Calculations on the dissociative attachment process e + PbOCl → Cl⁻ + PbO in the gas phase with ωB97M-V//ωB97X-D3(BJ) (remark: not checked against measurements; unsure, as CCSD(T) disagrees) yield a thermochemical threshold energy at 0 K of -1.53 eV.

Calculations on the gas-phase ion-pair formation e⁻ + c-C3F6O → C2F3O⁺ (SMILES F[C]1OC1(F)F) (rearranged) + CF3⁻ + e⁻ (parent molecule: hexafluoropropylene oxide) with B2GP-PLYP-D3(BJ)//ωB97X-D3(BJ) (remark: not checked against measurements) yield a thermochemical threshold energy at 0 K of 10.24 eV.

Calculations on the gas-phase ion-pair formation e⁻ + MoCl5(NHMe2) → MoCl4(NHMe2)⁺ + Cl⁻ + e⁻ with r²SCAN-D4//ωB97X-D3(BJ) (remark: not checked against measurements) yield a thermochemical threshold energy at 0 K of 6.40 eV.

With PBE0-D3(BJ)//ωB97X-D3(BJ), we obtain for the gas-phase dissociative ionization e⁻ + C2F5Br → CF2Br⁺ + CF3 + 2 e⁻ (parent molecule: bromopentafluoroethane) a thermochemical threshold energy at 0 K of 12.08 eV.

Calculations on the gas-phase ion-pair formation e⁻ + HfCl3(OiPr) → HfCl2(OiPr)⁺ + Cl⁻ + e⁻ with PBE0-D3(BJ)//ωB97X-D3(BJ) (remark: not checked against measurements) yield a thermochemical threshold energy at 0 K of 8.68 eV.

With ωB97M-V//ωB97X-D3(BJ), we obtain for the gas-phase dissociative electron attachment e⁻ + Se(iPr)Cl → SeCl + iPr⁻ (remark: not checked against measurements) a thermochemical threshold energy at 0 K of 2.81 eV.

Calculations on the gas-phase dissociative ionization e⁻ + Ir(hfac)(CO)2 → Ir(CO)2 + hfac⁺ (rearranged) + 2 e⁻ (hfac: hexafluoroacetylacetonato) with r²SCAN-D4//ωB97X-D3(BJ) (remark: not checked against measurements) yield a thermochemical threshold energy at 0 K of 14.93 eV.

Calculations on the gas-phase dissociative electron attachment e⁻ + Ru(allyl)Br(CO)2 → Ru(allyl)Br(CO)⁻ + CO with ωB97M-V//ωB97X-D3(BJ) (remark: not checked against measurements) yield a thermochemical threshold energy at 0 K of -0.69 eV.